DFT-PBEsol predicts that tetragonal (P42/nmc) ZrO2 with Ca on 6.25% of the cation sites and Nb on 12.5% of the cation sites (stress-free, one quasi-random Zr26Nb4Ca2O64 cell) (remark: not checked against measurements; the cell is held, and may deform if free) has an average high-frequency dielectric constant ε_∞ of 5.63.
DFT-r2SCAN predicts that vacancy-compensated N-doped tetragonal HfO2 (P42/nmc), with N on 3.12% of anion sites and vacancies on 1.56% of O sites (in-plane lattice fixed to that of the (001)-oriented polar phase under -2% biaxial strain, own lowest-energy orientation, Hf32O61N2 supercell) (remark: not checked against measurements; the tetragonal cell is distorted, and is tetragonal only on average) has an average high-frequency dielectric constant ε_∞ of 4.80.
DFT-PBEsol gives Ga-doped monoclinic Hf0.75Zr0.25O2 (P21/c) with Ga on 12.5% of cation sites and charge-compensating vacancies on 3.12% of O sites (zero stress, one Hf21Zr7Ga4O62 special quasirandom structure (SQS)) (remark: not checked against measurements) an average high-frequency dielectric constant ε_∞ of 4.90.
DFT-r2SCAN gives P42/nmc-phase Hf0.25Zr0.75O2 whose cation sites are 6.25% Ca and whose O sites are 3.12% vacant, the vacancies compensating the dopant (zero stress, one Zr23Hf7Ca2O62 special quasirandom structure (SQS)) (remark: not checked against measurements; the tetragonal cell is distorted, and is tetragonal only on average) an average high-frequency dielectric constant ε_∞ of 4.85.
DFT-r2SCAN gives the polar orthorhombic Pca2_1 phase of ZrO2 with 12.5% of its cations replaced by Al clustered on neighbouring sites and 3.12% of its O sites vacant for charge compensation (fully relaxed Zr28Al4O62 supercell) (remark: not checked against measurements) an average high-frequency dielectric constant ε_∞ of 4.79.
DFT-r2SCAN gives La-doped ferroelectric HfO2 (Pca21, 6.25% cation substitution, 1.56% of O sites vacant for charge compensation) with dopants filling adjacent (001) cation planes one after another (fully relaxed Hf30La2O63 supercell) (remark: not checked against measurements) an average high-frequency dielectric constant ε_∞ of 4.70.
DFT-r2SCAN predicts that monoclinic P21/c Hf0.5Zr0.5O2 co-doped with La (3.12%) and P (3.12%) on the cation sublattice (zero stress, one Hf15Zr15LaPO64 special quasirandom structure (SQS)) (remark: not checked against measurements) has an average high-frequency dielectric constant ε_∞ of 4.62.
DFT (LDA) predicts that polar orthorhombic (Pca21) HfO2 with Al on 3.12% of the cation sites, Y on 3.12% of the cation sites and compensating vacancies on 1.56% of the O sites (stress-free, one quasi-random Hf30AlYO63 cell) (remark: not checked against measurements) has an average high-frequency dielectric constant ε_∞ of 5.05.
DFT-PBEsol gives tetragonal P42/nmc ZrO2 with Ge and Ce substituting 6.25% and 6.25% of the cations, respectively (zero stress, one Zr28Ge2Ce2O64 special quasirandom structure (SQS)) (remark: not checked against measurements) an average high-frequency dielectric constant ε_∞ of 5.71.
DFT-r2SCAN gives tetragonal (P42/nmc) ZrO2 with Sr on 6.25% of the cation sites and Ta on 12.5% of the cation sites (stress-free, one quasi-random Zr26Ta4Sr2O64 cell) (remark: not checked against measurements; the tetragonal cell is distorted, and is tetragonal only on average) an average high-frequency dielectric constant ε_∞ of 4.93.
r2SCAN+rVV10 predicts that tetragonal P42/nmc HfO2 with Al and W substituting 6.25% and 3.12% of the cations, respectively (zero stress, one Hf29Al2WO64 special quasirandom structure (SQS)) (remark: not checked against measurements; the tetragonal cell is distorted, and is tetragonal only on average) has an average high-frequency dielectric constant ε_∞ of 4.69.
DFT-r2SCAN gives P42/nmc-phase ZrO2 whose cation sites are 12.5% Y and whose O sites are 3.12% vacant, the vacancies compensating the dopant (-2% biaxial strain relative to the polar phase's (001) plane, lowest-energy orientation for this phase, one Zr28Y4O62 SQS cell) (remark: not checked against measurements) an average high-frequency dielectric constant ε_∞ of 4.92.
r2SCAN+rVV10 gives 6.25 cat.% Al-doped tetragonal (P42/nmc) ZrO2 with charge-compensating vacancies on 1.56% of the oxygen sites and the dopants filling consecutive cation planes perpendicular to the c axis of the polar phase (fully relaxed Zr30Al2O63 supercell) (remark: not checked against measurements) an average high-frequency dielectric constant ε_∞ of 4.98.
DFT (LDA) predicts that P42/nmc-phase ZrO2 whose cation sites are 12.5% Ga and whose O sites are 3.12% vacant, the vacancies compensating the dopant (0% biaxial strain relative to the polar phase's (111) plane, lowest-energy orientation for this phase, one Zr28Ga4O62 SQS cell) (remark: not checked against measurements; the tetragonal cell is distorted, and is tetragonal only on average) has an average high-frequency dielectric constant ε_∞ of 5.36.
r2SCAN+rVV10 predicts that monoclinic P21/c ZrO2 co-doped with Ge (3.12%) and Sn (3.12%) on the cation sublattice (zero stress, one Zr30GeSnO64 special quasirandom structure (SQS)) (remark: not checked against measurements) has an average high-frequency dielectric constant ε_∞ of 4.84.
DFT-HSE06 gives polar orthorhombic Hf0.5Zr0.5O2 (space group Pca2_1) with 3.12% of the cations replaced by Si and 3.12% by Ce (zero stress, one Hf15Zr15SiCeO64 special quasirandom structure (SQS)) (remark: not checked against measurements) an average high-frequency dielectric constant ε_∞ of 4.56.